Computed values

HSE06 gives CdCu2S2Se2Sn in P1, #1 (ordered, space group P1, 67% unlike pairs) (remark: doubtful: it includes the strain energy of another functional's geometry) a total-energy difference E − E(ordered C2) of 9.142 meV atom⁻¹. optB86b-vdW predicts that Au4Zr in I4/m, #87 (+1% (001) biaxial strain) has a computed E_gap of 0.00 eV. PET-OMat-S (machine-learned potential) gives C8MoNb4Si3 in P3m1, #156 (remark: without LO-TO splitting) a top zone-centre optical mode of 694 cm⁻¹. HSE06 predicts that Co2Sn5Y4 in C2/m, #12 (-0.5% (010) biaxial strain) has a density of electronic states g(E) within roughly 0.4 eV on either side of the Fermi level of 0.426 states/eV per atom, a total energy per atom referenced to zero strain of 0.508 meV atom⁻¹ and a mean biaxial stress (tension positive) of -0.778 GPa. r²SCAN gives Co5MoPtTa in Amm2, #38 a density of electronic states g(E) within roughly 0.4 eV on either side of the Fermi level of 0.650 states/eV per atom, an electron spin polarization in an energy window around EF of -14.06 % and a largest on-site spin moment of 1.169 Bohr magnetons. HSE06 predicts that Ga4AlAs2Sb3 in Imm2 has a lattice constant a of 4.215 angstrom, a b-axis lattice constant of 21.03 angstrom, a lattice parameter c of 5.953 angstrom, a ρ_calc of 5.166 g cm⁻³, a mean nearest-neighbour distance of 2.526 angstrom and a minimum first-shell coordination distance d_min of As of 2.465 angstrom. r²SCAN gives Ba2CdH6 in I4/mmm an average volume per atom of 14.8 Å3/atom. HSE06 gives AmO2 in Fm-3m, #225 a largest on-site spin moment of 4.974 Bohr magnetons. r²SCAN gives GeNiPtSi3 in Pm, #6 (at the lattice parameters of PtPdNiSi3) a mean nearest-neighbour distance of 2.293 angstrom and an average distance from the Ge site to its first coordination shell of 2.658 angstrom. r²SCAN predicts that Mo5Ti2 in R-3m, #166 has an average volume per atom of 15.7 Å3/atom. r²SCAN+rVV10 predicts that Br4HgIn in P-1, #2 (at the lattice parameters of HgGaBr4) has a hole conductivity effective mass (directional harmonic mean) of 1.097 m₀. LDA gives AlMo5Ti in Fmm2, #42 a computed E_gap of 0.00 eV.